Calculated properties

* α-cristobalite SiO$_2$(101) with a single-silanol density of 4.9 nm⁻², band of the O-H stretch of weakly hydrogen-bonded OH bonded to Si (the lower in wavenumber of 2 such; 2 modes per cell) at the reacting site before the step O-H* + SiMe3(NMe2) → O-SiMe3* + HNMe2, 1.6 nm² cell: GGA-PBEsol average interatomic distance in the bonds that stretch 0.985 Å